First-principles data

With GGA-PBEsol, we obtain for BaSrCa2Zn4Si4 (C2/m) a volume of 22.4 Å³ per atom.

Calculations on SnSiO3 (Cmcm) with MGGAC yield a hole mass (harmonic mean over directions) of 0.840 m_e and a median energy of the optical transitions of 1.104 eV.